[DFT-r2SCAN] Co2HfSi2 (I4/mmm), (100) surface, 5.5 Å film: near-Fermi-level density of states (DOS, window half-width ≈ 0.2 eV) = 0.945 states/eV per atom
[WC] Al (Fm-3m), (110) surface, 14.2 Å film: near-Fermi-level density of states (DOS, window half-width ≈ 0.2 eV) = 0.431 states/eV per atom
[AM05] LiHg3, thin film exposing the (0001) face, thickness of about 7 Å, with substitution of the outermost Hg by Zn (remark: doubtful): near-Fermi-level density of states (DOS, window half-width ≈ 0.2 eV) = 0.393 states/eV per atom
[DFT-PBE] ZrTa5C6(100) slab (C2/m, monoclinic), 9.6 Å thick: near-Fermi-level density of states (DOS, window half-width ≈ 0.2 eV) = 0.333 states/eV per atom
[LDA (VWN)] L12 Fe3Pt(111) slab (Pm-3m, cubic), 6.4 Å thick: near-Fermi-level density of states (DOS, window half-width ≈ 0.2 eV) = 1.371 states/eV per atom, max. atomic spin moment m_s = 2.731 μB
[DFT-PBE] rutile molybdenum dioxide(100) slab (P4_2/mnm, tetragonal), 4.6 Å thick: near-Fermi-level density of states (DOS, window half-width ≈ 0.2 eV) = 0.722 states/eV per atom, spin polarization near the Fermi level = -20.62 %, max. atomic spin moment m_s = 0.958 μB
[DFT-PBEsol] Hf4N3 (I4/mmm, tetragonal): near-Fermi-level density of states (DOS, window half-width ≈ 0.2 eV) = 0.431 states/eV per atom
[DFT-r2SCAN] NaTl-type LiZn (Fd-3m): near-Fermi-level density of states (DOS, window half-width ≈ 0.2 eV) = 0.300 states/eV per atom, average v_F = 10.46 10⁵ m/s
[DFT-PBEsol] Mn2Fe3(001) slab (C2/m, monoclinic), 13.3 Å thick: near-Fermi-level density of states (DOS, window half-width ≈ 0.2 eV) = 1.147 states/eV per atom, spin polarization near the Fermi level = 33.74 %, max. atomic spin moment m_s = 3.279 μB
[DFT (LDA)] Zr (zirconium), thin film exposing the (11-20) face, thickness of about 8 Å, with substitution of the outermost Zr by Hf: near-Fermi-level density of states (DOS, window half-width ≈ 0.2 eV) = 1.265 states/eV per atom
[DFT-PBEsol] VNbO4 (I-4m2), (100) surface, 3.9 Å film: near-Fermi-level density of states (DOS, window half-width ≈ 0.2 eV) = 0.470 states/eV per atom, spin polarization near the Fermi level = 79.40 %, max. atomic spin moment m_s = 1.374 μB
[DFT-PBE] TiNbC2(10-10) slab (R-3m, rhombohedral), 5.4 Å thick: near-Fermi-level density of states (DOS, window half-width ≈ 0.2 eV) = 0.635 states/eV per atom
[DFT-PBEsol] HfNbS4 (P2/m, monoclinic), isolated sheet, 4 monolayers (remark: doubtful): near-Fermi-level density of states (DOS, window half-width ≈ 0.2 eV) = 0.405 states/eV per atom
[DFT (LDA)] CaMn2Ge2(100) slab (I4/mmm, tetragonal), 3.9 Å thick: near-Fermi-level density of states (DOS, window half-width ≈ 0.2 eV) = 0.967 states/eV per atom, spin polarization near the Fermi level = -36.53 %, max. atomic spin moment m_s = 3.472 μB
[DFT-r2SCAN] Lu4IrCuZn2(10-10) slab (R-3m, rhombohedral), 5.5 Å thick (remark: doubtful): near-Fermi-level density of states (DOS, window half-width ≈ 0.2 eV) = 0.759 states/eV per atom
[DFT-PBEsol] TiNbO4 (Cmmm), (010) surface, 13.5 Å film: near-Fermi-level density of states (DOS, window half-width ≈ 0.2 eV) = 0.558 states/eV per atom